{"formula": "Pt2Cu5Ni", "sg": "I4/mmm", "case": "+2% biaxial strain in the (100) plane", "xc": "HSEsol", "calculated band gap E_g [eV]": 0.00}